{"compound": "MgNi2Au13CdIn", "space_group": "P3", "method": "r2SCAN meta-GGA", "density [g/cm³]": 15.88, "energy above competing phases [meV/atom]": 60, "cohesive energy [eV/atom]": 3.38, "states at Fermi level [per eV per atom]": 0.38}
{"compound": "CsLiZn10Al2", "space_group": "I4/m", "method": "r2SCAN+rVV10", "density [g/cm³]": 6.07, "energy above competing phases [meV/atom]": 25, "cohesive energy [eV/atom]": 1.96, "states at Fermi level [per eV per atom]": 0.24}